m-Hf0.5Zr0.5O2 (010) slab in vacuum (P21/c, 6 cation layers), Hf and Zr on alternating planes, each surface covered with 2 H2O per 27 Å² cell by one-shot HSE06 on r2SCAN+rVV10 orbitals and geometries (remark: the same calculation in r2SCAN+rVV10 missed its lab check) -> γ_surf (mean of both faces, relative to the crystal and free H2O at 0 K) -0.1 J m-2, ΔE_ads per H2O vs. the bare slab (exothermic if negative) -1.199 eV